Computed values

Formula	System	Theory	Remark	Lattice thermal conductivity at 300 K (with only the defect's force-constant change) [W/(m K)]
4H-SiC	molybdenum atom occupying a carbon lattice site, 4H polytype, hexagonal (h) C site, charge +2, Mo relaxed off the site, like an interstitial beside a vacancy, no free-carrier scattering, 1e20 defects/cm³, averaged over directions	PBEsol (partly with r2SCAN force constants) + T-matrix and Boltzmann transport	the same calculation in r2SCAN missed its lab check on dopants that give free carriers; the defect's scattering is probably a little low; from a small supercell, whose images affect the defect strongly	144